DFT results

We ran PBEsol on a (100)-oriented orthorhombic hafnia surface in Pmn2$_{1}$ (film thickness 5.1 Å) and found that its surface energy per unit area is 2.0 J m-2.
We ran HISS+SOC on a (010)-oriented monoclinic Rb$_{2}$CdSbH surface in P2$_{1}$/m (film thickness 9.4 Å) (remark: doubtful: it includes the strain energy of another functional's geometry) and found that its surface energy per unit area is 0.3 J m-2.